DFT results

Ca2PaS4 [Pbam, #55]; DFT (r2SCAN); m_e* (DOS) 7.0 m_e; conduction band effective density of states N_c at 300 K 4.7e+20 cm⁻³; E(next same-spin CB) − E(lowest CB) 0.00 eV; hole DOS mass m_dh 25 m_e; effective density of states in the valence band at 300 K 3.1e+21 cm⁻³; splitting between the top valence band and the next same-spin band 0.00 eV
(NH4)2CuCl4·2H2O [P4_2/mnm, #136]; r²SCAN+rVV10; m_e* (DOS) 13 m_e; conduction band effective density of states N_c at 300 K 1.1e+21 cm⁻³; E(next same-spin CB) − E(lowest CB) 0.00 eV; energy of the opposite-spin conduction band minimum above the CBM 3.61 eV; hole mass 5.6 m_e; hole DOS mass m_dh 5.0 m_e
Na2LaBiSe4 [P2/m]; r²SCAN+rVV10; m_e* (DOS) 0.54 m_e; conduction band effective density of states N_c at 300 K 9.8e+18 cm⁻³; spacing of the two lowest CBs 0.88 eV; hole mass 0.55 m_e; hole DOS mass m_dh 0.70 m_e; effective density of states in the valence band at 300 K 1.5e+19 cm⁻³
KZnScS3 [Cmcm, #63]; DFT (r2SCAN); m_e* (DOS) 2.0 m_e; conduction band effective density of states N_c at 300 K 7.3e+19 cm⁻³; spacing of the two lowest CBs 0.07 eV; hole mass 0.76 m_e; hole DOS mass m_dh 1.3 m_e; effective density of states in the valence band at 300 K 3.8e+19 cm⁻³
K2C5O9N8 [P-1, #2]; DFT (r2SCAN); m_e* (DOS) 15 m_e; conduction band effective density of states N_c at 300 K 1.5e+21 cm⁻³; spacing of the two lowest CBs 0.12 eV; hole mass 18 m_e; hole DOS mass m_dh 11 m_e; effective density of states in the valence band at 300 K 9.1e+20 cm⁻³
LiNd4AgO8 [Cmmm, #65]; DFT (r2SCAN); m_e* (DOS) 3.2 m_e; conduction band effective density of states N_c at 300 K 1.4e+20 cm⁻³; spacing of the two lowest CBs 3.99 eV; hole mass 2.2 m_e; hole DOS mass m_dh 5.7 m_e; effective density of states in the valence band at 300 K 3.4e+20 cm⁻³
K3CeBi3S8 [R-3m, #166]; r²SCAN+rVV10; m_e* (DOS) 23 m_e; conduction band effective density of states N_c at 300 K 2.7e+21 cm⁻³; spacing of the two lowest CBs 0.15 eV; hole mass 2.1 m_e; hole DOS mass m_dh 7.3 m_e; effective density of states in the valence band at 300 K 4.9e+20 cm⁻³
RaPuCl6 [R-3, #148]; r²SCAN+rVV10; m_e* (DOS) 8.6 m_e; conduction band effective density of states N_c at 300 K 6.3e+20 cm⁻³; E(next same-spin CB) − E(lowest CB) 0.32 eV; energy of the opposite-spin conduction band minimum above the CBM 1.04 eV; hole mass 13 m_e; hole DOS mass m_dh 9.1 m_e